| compound | method | remark | nearest-neighbour distance to O at the saddle point for the most facile hop [angstrom] | transition-state height above the clean surface's topmost atom, for the lowest-barrier hop [angstrom] | q_Bader at the saddle point of the easiest hop [e] | adatom spin moment magnitude (Hirshfeld) at the lowest-barrier hopping saddle point [μ_B] |
|---|---|---|---|---|---|---|
| one Mg atom adsorbed on O-covered TiN(111) (1 ML O at the positions of the next N plane) | r²SCAN+rVV10 | an idealized termination | 1.97 | 1.47 | 1.36 | 0.44 |